formula & system & theory & remark & result \\
\hline
loss of one O atom from adsorbed HCOOH to the Mo(110) surface, leaving CHOH* and O*, at a N(CH$_3$)$_2$ precoverage of 4.5 per nm² & cell cross-section 1.12 nm^2 & harmonic transition-state theory on rev-vdW-DF2 & this method missed its lab check on clean surfaces' barriers; the layer rearranges into a higher form than its reference, and a lower one may exist & log10 of the forward rate constant in s⁻¹ (200 °C) 9.8; log10 of the forward rate constant in s⁻¹ (300 °C) 10.3; log10 of the forward rate constant in s⁻¹ (400 °C) 10.7; log10 of the backward rate constant in s⁻¹ (300 °C, per site at unit coverages) -3.1 \\
the reaction Ir(EtCp)(chd)* → Ir(EtCp)* + chd* on Ir(111) precovered with 7.4 O per nm² & 1.61 nm² cell, chd: 1,3-cyclohexadiene & harmonic transition-state theory on rev-vdW-DF2 & this method missed its lab check on clean surfaces' barriers; includes a transfer of charge that depends on the cell, and is probably overstated; an adsorbed state may be short-lived; DFT didn't follow the whole path; may be too fast, as any rise to the separated fragments isn't counted & log10 of the forward rate constant in s⁻¹ (200 °C) -0.9; log10 of the forward rate constant in s⁻¹ (300 °C) 1.4; log10 of the forward rate constant in s⁻¹ (400 °C) 3.0 \\
reaction Rh(MeCp)(chd)* → Rh(MeCp)* + chd* on Rh(211) precovered with 7.9 NH per nm² & 1.78 nm² cell, chd: 1,3-cyclohexadiene & harmonic transition-state theory on rev-vdW-DF2 & this method missed its lab check on clean surfaces' barriers; DFT didn't follow the whole path; may be too fast, as any rise to the separated fragments isn't counted & log10 of the forward rate constant in s⁻¹ (200 °C) -4.7; log10 of the forward rate constant in s⁻¹ (300 °C) -1.5; log10 of the forward rate constant in s⁻¹ (400 °C) 0.7; log10 of the reaction probability per collision from the gas (300 °C, if the layer doesn't block it) -10.8 \\
HCOOH* → COOH* + H* on Ru(10$\bar{1}$5) already carrying 8.9 × 10¹⁴ O adatoms/cm² & cell cross-section 1.35 nm^2 & harmonic transition-state theory on optB88-vdW//rev-vdW-DF2 & the same calculation in rev-vdW-DF2 missed its lab check on clean surfaces' barriers; the layer rearranges into a higher form than its reference, and a lower one may exist; the search may have missed a lower arrangement of the layer & log10 of the forward rate constant in s⁻¹ (200 °C) 2.4; log10 of the forward rate constant in s⁻¹ (300 °C) 4.1; log10 of the forward rate constant in s⁻¹ (400 °C) 5.4; log10 of the backward rate constant in s⁻¹ (300 °C, per site at unit coverages) 7.6 \\